Formula  Method  Remark  Result
Cu monomer on Ta(110) with a quarter of the first-layer atoms replaced by Ti  r2SCAN+rVV10  not checked against measurements; the slab's magnetism may be an artefact; the added element's arrangement is assumed  hopping diffusion barrier in the easiest direction 0.393 eV
cobalt adatom on palladium (100)  RPBE  the same calculation in r2SCAN+rVV10 missed its lab check on barriers; the slab's magnetism may be an artefact  hopping diffusion barrier in the easiest direction 0.925 eV; barrier for exchange with a surface atom 0.524 eV
Ru monomer on Co(0001) with a quarter of the first-layer atoms replaced by W  r2SCAN+rVV10  not checked against measurements; functionals disagree on its spin; the added element's arrangement is assumed  hopping diffusion barrier in the easiest direction 0.127 eV
isolated Mo atom adsorbed on Cu(111) covered by two pseudomorphic Zn overlayers  DFT-PBEsol  not checked against measurements; the adatom is metastable, as it's lower once it enters or rearranges the surface; functionals disagree on its spin; the added element's arrangement is assumed  hopping diffusion barrier in the easiest direction 0.620 eV